Calculated properties

[transition-state theory on rev-vdW-DF2//r2SCAN+rVV10] clean molybdenum (110) surface, reaction Hf(MeCp)2Me2 → Hf(MeCp)2Me* + Me* (Hf(MeCp)2Me2 = dimethylbis(methylcyclopentadienyl)hafnium), 1.12 nm² surface unit cell, gas-phase pressure of 10 Pa (remark: this method missed its lab check on sticking probabilities; from a constrained structure, not a true saddle; the adsorbed molecule has a nearly broken bond; with estimated vibrations): log10 of the first-order rate constant for reaction of the adsorbed species, in s⁻¹, at 250 °C = 4.9
[transition-state theory on optB88-vdW//r2SCAN+rVV10] bare Cu(111), reaction [C5H4N]* + HfCp2Me2 → Me* + [C5H4N]Hf(C5H5)2Me* (HfCp2Me2 = bis(cyclopentadienyl)dimethylhafnium) at a full inhibitor layer of pyridine (bound by pyridine → C5H4N* + ½ H2; 4.7 per nm²), less one molecule per cell,, 1.48 nm² cell, gas at 10 Pa (remark: not checked against measurements; an unconfirmed saddle; with estimated vibrations): log10 of the first-order rate constant for reaction of the adsorbed species, in s⁻¹, at 250 °C = -12.0
[transition-state theory on rev-vdW-DF2//r2SCAN+rVV10] aminated m-HfO2(001) slab carrying bridge-bonded NH2 (3.8 nm⁻²) and bridge-bonded OH (3.8 nm⁻²), reaction O-H* + Ru(tmm)(CO)3 → O-Ru(CO)3(tmm·H)* (Ru(tmm)(CO)3 = tricarbonyl(trimethylenemethane)ruthenium), 1.06 nm² surface unit cell, gas-phase pressure of 10 Pa (remark: this method missed its lab check on sticking probabilities; a lower path may exist; a lower, reacted state exists; crowded by its periodic images; the slab has a lower form; with estimated vibrations): log10 of the first-order rate constant for reaction of the adsorbed species, in s⁻¹, at 250 °C = -10.0
[transition-state theory on ωB97M-V//r2SCAN+rVV10] hydroxylated monoclinic ZrO2(-111), with 4.5 bridging OH per nm², carrying the product of O-H* + MoO2(acac)2 → O-MoO2(acac)* + Hacac, reaction MoO2(acac)* + H2 → (MoO2(acac)·H2)* (with its H-H bond parted), 1.33 nm² cell, gas at 10 Pa (remark: not checked against measurements; a lower path may exist; with estimated vibrations): log10 of the first-order rate constant for reaction of the adsorbed species, in s⁻¹, at 250 °C = -3.9
[transition-state theory on optB88-vdW//r2SCAN+rVV10] distorted bare cubic TaN(100) surface, reaction [C2H5O]* + Hf(NMe2)4 → NMe2* + [C2H5O]Hf(NMe2)3 (Hf(NMe2)4 = tetrakis(dimethylamido)hafnium) at a full inhibitor layer of ethanol (bound by EtOH → C2H5O* + ½ H2; 7.8 per nm²), less one molecule per cell,, 1.54 nm² surface unit cell, gas-phase pressure of 10 Pa (remark: not checked against measurements; a structure isn't fully relaxed; from a constrained structure, not a true saddle; its electronic state is in doubt; the ideal slab's distortion is peculiar to this cell; with estimated vibrations): log10 of the first-order rate constant for reaction of the adsorbed species, in s⁻¹, at 250 °C = -41.8
[transition-state theory on rev-vdW-DF2//r2SCAN+rVV10] clean tungsten (110) surface, reaction HfCp(OMe)3 → Hf(C5H5)(OMe)2* + OMe* (HfCp(OMe)3 = (cyclopentadienyl)trimethoxohafnium) at a full inhibitor layer of acetic acid (bound by AcOH → C2H3O2* + ½ H2; 7.4 per nm²), less one molecule per cell,, 1.48 nm² surface unit cell, gas-phase pressure of 10 Pa (remark: not checked against measurements; from a constrained structure, not a true saddle; the inhibitors move aside, over an unknown barrier; with estimated vibrations): log10 of the first-order rate constant for reaction of the adsorbed species, in s⁻¹, at 250 °C = -28.4
[transition-state theory on rev-vdW-DF2//r2SCAN+rVV10] clean TiN(100), reaction [C5H7O2]* + RuO4 → [C5H7O2]O2RuO2* at a full inhibitor layer of acetylacetone (enol) (bound by Hacac → C5H7O2* + ½ H2; 3.4 per nm²), 1.78 nm² surface unit cell, gas-phase pressure of 10 Pa (remark: not checked against measurements; each molecule is taken to wait as the bound ion; its electronic state is in doubt; the adsorbed precursor is ionized, so this holds only at about one per cell; with estimated vibrations): log10 of the first-order rate constant for reaction of the adsorbed species, in s⁻¹, at 250 °C = -0.7
[transition-state theory on rev-vdW-DF2//r2SCAN+rVV10] a-SiO2 slab with 4.1 surface OH per nm², reaction O-[C3H9Si]* + Cu(dmap)2 → O-Cu(dmap)* + [C3H9Si]dmap (Cu(dmap)2 = bis(1-dimethylamino-2-propoxo)copper) at a full inhibitor layer of (dimethylamino)trimethylsilane (bound by SiMe3(NMe2) + H* → SiC3H9* + C2H7N; 2.8 per nm²), less one molecule per cell,, 1.45 nm² surface unit cell, gas-phase pressure of 10 Pa (remark: not checked against measurements; an unconfirmed saddle; one patch of a glass that a learned potential made; the slab has a lower form; with estimated vibrations): log10 of the first-order rate constant for reaction of the adsorbed species, in s⁻¹, at 250 °C = -9.8
[transition-state theory on r2SCAN+rVV10] bare Ru(0001), reaction [C6H13S]* + Ru(EtCp)2 → EtCp* + [C6H13S]Ru(EtCp) (Ru(EtCp)2 = bis(ethylcyclopentadienyl)ruthenium) at a full inhibitor layer of hexanethiol (bound by HexSH → C6H13S* + ½ H2; 5.7 per nm²), less one molecule per cell,, 1.57 nm² cell, gas at 10 Pa (remark: not checked against measurements; an inhibitor lifts off the surface, over an unknown barrier; from a constrained structure, not a true saddle; includes a rearrangement of the surface; the top may be a constrained point on the way into the layer; with estimated vibrations): log10 of the first-order rate constant for reaction of the adsorbed species, in s⁻¹, at 250 °C = -19.4
[transition-state theory on optB88-vdW//r2SCAN+rVV10] Si(100)(2×1) saturated with one NH2/H pair per dimer (all NH2 on one side of the row), reaction N-H* + Hf(MeCp)2Me(OMe) → N-Hf(MeCp)2Me* + MeOH (Hf(MeCp)2Me(OMe) = methoxo(methyl)bis(methylcyclopentadienyl)hafnium), 1.18 nm² surface unit cell, gas-phase pressure of 10 Pa (remark: r2SCAN+rVV10 missed its lab check on sticking probabilities; a lower path may exist; crowded by its periodic images; with estimated vibrations): log10 of the first-order rate constant for reaction of the adsorbed species, in s⁻¹, at 250 °C = 1.2
[transition-state theory on HSE06-D3(BJ)//r2SCAN+rVV10] a-Ta2O5 slab with 4.7 surface OH per nm², reaction O-[C3H9Si]* + MoCl5 → O-MoCl4* + [C3H9Si]Cl at a full inhibitor layer of (dimethylamino)trimethylsilane (bound by SiMe3(NMe2) + H* → SiC3H9* + C2H7N; 3.9 per nm²), 1.27 nm² surface unit cell, gas-phase pressure of 10 Pa (remark: not checked against measurements; a higher saddle may lie on the way; an unconfirmed saddle; one patch of a glass that a learned potential made; other bonds change too; the slab has a lower form; with estimated vibrations): log10 of the first-order rate constant for reaction of the adsorbed species, in s⁻¹, at 400 °C = -8.2
[transition-state theory on HSE06-D3(BJ)//r2SCAN+rVV10] clean p(2×2)-reconstructed Ge(100) surface with asymmetric dimers, reaction PH2(tBu) → PH2* + tBu* (PH2(tBu) = (tert-butyl)phosphine), 1.28 nm² surface unit cell, gas-phase pressure of 10 Pa (remark: r2SCAN+rVV10 missed its lab check on sticking probabilities; a higher saddle may lie on the way; a lower path may exist; a structure isn't fully relaxed; an approximate top, which may be no true saddle; with estimated vibrations): log10 of the first-order rate constant for reaction of the adsorbed species, in s⁻¹, at 250 °C = -8.0